First-principles data

## CaRhZn₂ in R3m, no. 160
r2SCAN results
energy of formation: -0.39 eV per atom

## Cu₃P₂ in P-4m2, no. 115
BEEF-vdW results
energy of formation: 0.11 eV per atom

## Cd2AsBr in I-42d
PBEsol results
energy of formation: -0.37 eV per atom

## AlC₄RuZr₆ in P-6m2, no. 187
SCAN+rVV10 results
remark: doubtful: it includes the strain energy of another functional's geometry
energy of formation: -0.83 eV per atom

## Hf3TaCN3 in Immm
LDA results
remark: doubtful: it includes the strain energy of another functional's geometry
energy of formation: -1.75 eV per atom

## CdLaSn in P6₃/mmc, no. 194
optB88-vdW results
remark: doubtful: it includes the strain energy of another functional's geometry
energy of formation: -0.51 eV per atom

## CaSeSrTe in R3m, no. 160
PBEsol+D3(BJ) results
remark: doubtful: it includes the strain energy of another functional's geometry
energy of formation: -1.87 eV per atom

## CHfNbSb in P6₃mc, no. 186
r2SCAN+rVV10 results
energy of formation: -0.71 eV per atom